Calculated properties

With DFT-PBE, we obtain for trigonal AuInSeTe [P3m1] (P = 2 GPa) a mean atomic volume of 30 Å3/atom.
Calculations on tetragonal TaSbV₂O₁₀ [P4] with SevenNet-l3i5 (machine-learned potential) (remark: doubtful) yield a mean atomic volume of 14 Å3/atom.
Calculations on monoclinic Au₂CuSn₃ [C2/m] with PET-MAD-S 1.6 (machine-learned potential) yield a Hill-averaged shear modulus GH of 24.88 GPa, a Hill-averaged Young's modulus of 67.70 GPa, a polycrystalline Poisson's ratio ν (Hill average) of 0.361, a longitudinal sound velocity vl (polycrystalline) of 3.302 km/s, a polycrystalline shear wave velocity of 1.542 km/s and a Debye temperature ΘD from the average sound velocity of 185.8 K.
Calculations on hexagonal FeCo₂Pd [P6̄m2] with LAK yield a DOS near EF (about ±0.2 eV) of 0.522 states/eV per atom, an average band velocity magnitude at EF of 4.699 10⁵ m/s, a near-EF spin polarization of -54.56 % and a highest spin magnetic moment among all atomic sites of 2.967 μB.
With DFT-PBE, we obtain for monoclinic Rb₂Cu₂Cl₃Br₃ [Cm] (constrained to the Cs₂Cu₂Cl₃Br₃ lattice) a net magnetization of 0.2 μB per atom.
With DFT-PBEsol, we obtain for In3AlO6 [R3] (+3.6% shear strain between [1-100] and [0001]) an electron effective mass m* of 0.18 m₀.
Calculations on orthorhombic SnSi₃C₂Ge₂ [Pmm2] (+1% isotropic strain within the (001) plane) with GFN1-xTB (tight binding) (remark: doubtful: it relaxed to a cell whose proportions differ from the given one's by over 8%) yield a mean atomic volume of 17 Å3/atom.
Calculations on cubic Ca₃AsCl₃ [Pm3̄m] with DFT-PBEsol yield a Hill-averaged shear modulus GH of 27.14 GPa, a Hill-averaged Young's modulus of 66.74 GPa, a C11 of 98.17 GPa, a C12 of 12.60 GPa and a C44 of 19.84 GPa.
Calculations on tetragonal WSe₃ [P4/ncc] (under biaxial strain of -1.5% in the (001) plane, other dimensions fixed) with r2SCAN+D3(BJ) yield a mean nearest-neighbor separation of 2.335 Å, a minimum first-shell distance around W of 2.237 Å and a longest W bond length in the first coordination shell of 2.433 Å.
Calculations on cubic Ca₃ZnO₄ [Pm3̄m] with DFT-PBEsol yield a lowest ω_opt(Γ) (< 0 if imaginary) of -165.2 cm-1 and a birefringence (ne − no) of 0.000.
Calculations on tetragonal CdFeO₂ [P4/mmm] with DFT-PBE yield a net magnetization of 1.0 μB per atom.
Calculations on trigonal Fe₂PdNi [P3m1] (P = 15 GPa) with EAM (force field) yield a mean atomic volume of 11 Å3/atom.
Calculations on orthorhombic SnPbHf₂O₆ [Amm2] (under biaxial strain of +2% in the (010) plane, other dimensions fixed) with GLLB-SC (remark: doubtful) yield a directionally averaged hole effective mass (harmonic mean) of 0.782 m₀.
Calculations on Ce3TaO6Cl3 [P63/m] (+2.4% biaxial strain in the (0001) plane, other dimensions held) with DFT-PBEsol yield a net magnetization of 0.2 μB per atom.
With PBE+D3, we obtain for trigonal Sn₃S₂Se₄ [P3m1] (remark: doubtful: it includes the strain energy of another functional's geometry) a heat of formation of -0.3 eV atom⁻¹.
Calculations on trigonal InGaAlSb₃ [P3m1] with r2SCAN+D3(BJ) yield a bulk modulus B of 52 GPa.
With DFT-PBEsol, we obtain for InGa5N6 [Cm] (+1% biaxial strain in the (001) plane) a unit-cell edge length a of 12.10 Å, a b-axis length of 3.265 Å, a unit cell dimension c of 7.651 Å, a mass density of 6.238 g cm⁻³, a mean nearest-neighbor separation of 1.961 Å and a minimum first-shell distance around N of 1.919 Å.
Calculations on cubic NbCo [Pm3̄m] with PET-OMat-S (machine-learned potential) yield a longitudinal sound velocity vl (polycrystalline) of 5.273 km/s, a polycrystalline shear wave velocity of 2.300 km/s and a Debye temperature ΘD from the average sound velocity of 315.0 K.
Calculations on rhombohedral TiSi₄C₅ [R3m] (+1.2% isotropic strain within the (112̄0) plane) with DFT-PBE yield a mean atomic volume of 11 Å3/atom.
With rigid-ion Morse (force field), we obtain for monoclinic ordered Sn₀.₅Si₀.₅O₂ [P2] a mean atomic volume of 15 Å3/atom.
Calculations on Cs2CuF4 [I4/mmm] with optB88-vdW yield a net magnetization of 0.0 μB per atom.
Calculations on tetragonal MnPtNi₆ [P4/mmm] with DFT (LDA) (remark: doubtful) yield a mean atomic volume of 11 Å3/atom.
With PET-MAD-S 1.6 (machine-learned potential), we obtain for tetragonal W₄CS [I4̄m2] a heat of formation of 0.5 eV atom⁻¹.
With DFT (r2SCAN), we obtain for WNbS2Te2 [P3m1] (-3% uniaxial strain along [11-20]) (remark: doubtful: it includes the strain energy of another functional's geometry) a strain-induced change in total energy of 4.674 meV/atom.